The neutral V_Zr defect in zirconium oxide (Pca2₁, No. 29) (24 atoms per supercell) was studied in DFT (PBEsol), where its avg. 1NN radial relaxation around the defect (+ outward, − inward) equals 0.265 Å and its largest atomic shift in the host crystal equals 0.924 Å. Within DFT (PBEsol), the neutral V_Al defect (site 2 of 5) in CuAl₅ (P3̄m1, No. 164) (48 atoms per supercell) is found to have an avg. 1NN radial relaxation around the defect (+ outward, − inward) of -0.041 Å and a largest atomic shift in the host crystal of 0.090 Å. Within DFT (PBE), a neutral Zn vacancy (site 5 of 5) in MgZn5O6 (Cm) (36-atom cell) is found to have an avg. 1NN radial relaxation around the defect (+ outward, − inward) of 0.231 Å and a largest atomic shift in the host crystal of 0.300 Å. Within DFT (PBEsol), a neutral Ga vacancy (site 3 of 4) in Ga2AlP3 (P3m1) (48-atom cell) is found to have an avg. 1NN radial relaxation around the defect (+ outward, − inward) of -0.140 Å and a largest atomic shift in the host crystal of 0.190 Å. Within DFT (PBEsol), the neutral Ga_P defect in Ga₂NP (P3m1, No. 156) (36 atoms per supercell) is found to have an avg. 1NN radial relaxation around the defect (+ outward, − inward) of 0.062 Å and a largest atomic shift in the host crystal of 0.157 Å. Within DFT (PBEsol), a neutral P vacancy (next to 3 B and 1 Ga) in GaBP2 (P3m1) (36-atom cell) is found to have an avg. 1NN radial relaxation around the defect (+ outward, − inward) of 0.114 Å and a largest atomic shift in the host crystal of 0.639 Å. Within rev-vdW-DF2, the neutral Sb_Ge defect in GeBiSbS₄ (R3m, No. 160) (28 atoms per supercell) is found to have an avg. 1NN radial relaxation around the defect (+ outward, − inward) of 0.032 Å and a largest atomic shift in the host crystal of 0.080 Å. The neutral V_In defect (site 5 of 5) in ordered InP₀.₄As₀.₆ (Cm, No. 8) (30 atoms per supercell) was studied in DFT (PBEsol), where its avg. 1NN radial relaxation around the defect (+ outward, − inward) equals -0.186 Å and its largest atomic shift in the host crystal equals 0.317 Å. Within DFT (r2SCAN), a neutral Th vacancy in ThGeSe (I4/mmm) (30-atom cell) is found to have an avg. 1NN radial relaxation around the defect (+ outward, − inward) of 0.033 Å and a largest atomic shift in the host crystal of 0.127 Å. The neutral V_S defect (site 4 of 4) in ordered W₀.₇₅Mo₀.₂₅S₂ (Pmm2, No. 25) (24 atoms per supercell) was studied in r2SCAN+rVV10, where its avg. 1NN radial relaxation around the defect (+ outward, − inward) equals -0.031 Å and its largest atomic shift in the host crystal equals 0.039 Å. The neutral V_Al defect (site 1 of 2) in ScGa₃Al₂N₆ (Cm, No. 8) (36 atoms per supercell) was studied in DFT (r2SCAN), where its avg. 1NN radial relaxation around the defect (+ outward, − inward) equals 0.239 Å and its largest atomic shift in the host crystal equals 0.265 Å. Within PBE+D3(BJ), a neutral In vacancy (site 3 of 3) in In3GaSe4 (P3m1) (32-atom cell) is found to have an avg. 1NN radial relaxation around the defect (+ outward, − inward) of -0.770 Å and a largest atomic shift in the host crystal of 1.361 Å. The neutral V_N defect (site 3 of 3) in YSc₄N₅ (R3̄m, No. 166) (30 atoms per supercell) was studied in DFT (PBEsol), where its avg. 1NN radial relaxation around the defect (+ outward, − inward) equals 0.112 Å and its largest atomic shift in the host crystal equals 0.112 Å. The neutral V_Zr defect in HfZrGe₂S₂ (P4mm, No. 99) (24 atoms per supercell) was studied in DFT (PBE), where its avg. 1NN radial relaxation around the defect (+ outward, − inward) equals 0.004 Å and its largest atomic shift in the host crystal equals 0.108 Å. The neutral V_Pd defect (next to 2 Pd, 2 Pt and 6 Si) in PtPd₂NiSi₄ (Pm, No. 6) (32 atoms per supercell) was studied in DFT (PBE), where its avg. 1NN radial relaxation around the defect (+ outward, − inward) equals -0.082 Å and its largest atomic shift in the host crystal equals 0.255 Å. Within DFT (PBE), the neutral V_N defect (next to 6 Zr) in HfZr₂N₃ (P3̄m1, No. 164) (24 atoms per supercell) is found to have an avg. 1NN radial relaxation around the defect (+ outward, − inward) of 0.044 Å and a largest atomic shift in the host crystal of 0.044 Å. The neutral V_Se defect (next to 3 Bi and 3 Ge) in GeBiSbSe₄ (R3m, No. 160) (28 atoms per supercell) was studied in rev-vdW-DF2, where its avg. 1NN radial relaxation around the defect (+ outward, − inward) equals -0.080 Å and its largest atomic shift in the host crystal equals 0.165 Å. The neutral Y_Sc defect in Y₂ScInN₄ (I4̄m2, No. 119) (32 atoms per supercell) was studied in DFT (r2SCAN), where its avg. 1NN radial relaxation around the defect (+ outward, − inward) equals 0.061 Å and its largest atomic shift in the host crystal equals 0.086 Å. A neutral Zn vacancy (site 2 of 2) in Mg4Zn3O7 (C2/m) (56-atom cell) was studied in DFT (r2SCAN), where its avg. 1NN radial relaxation around the defect (+ outward, − inward) equals 0.138 Å and its largest atomic shift in the host crystal equals 0.168 Å. A neutral Sn vacancy in Pb2SnSe3 (P-3m1) (24-atom cell) was studied in DFT (r2SCAN), where its avg. 1NN radial relaxation around the defect (+ outward, − inward) equals 0.024 Å and its largest atomic shift in the host crystal equals 0.106 Å. Within DFT (r2SCAN), a neutral Th-on-Co antisite in ThCoSi3 (I4mm) (25-atom cell) is found to have an avg. 1NN radial relaxation around the defect (+ outward, − inward) of 0.339 Å and a largest atomic shift in the host crystal of 0.995 Å. A neutral Si vacancy (site 1 of 2) in Mg4SnGeSi2N8 (P1) (32-atom cell) was studied in DFT (PBEsol), where its avg. 1NN radial relaxation around the defect (+ outward, − inward) equals 0.245 Å and its largest atomic shift in the host crystal equals 0.368 Å. Within DFT (PBEsol), a neutral Mo-on-Be antisite (site 1 of 2) in C14 Be2Mo (P63/mmc) (36-atom cell) (remark: doubtful: the result may have an error that comes from the set-up or the analysis) is found to have an avg. 1NN radial relaxation around the defect (+ outward, − inward) of 0.123 Å. Within DFT (PBEsol), the neutral V_Pt defect (next to 3 Ge, 1 Si and 4 Ti) in Ti₂Pt₂GeSi (R3m, No. 160) (24 atoms per supercell) is found to have an avg. 1NN radial relaxation around the defect (+ outward, − inward) of -0.136 Å and a largest atomic shift in the host crystal of 0.237 Å.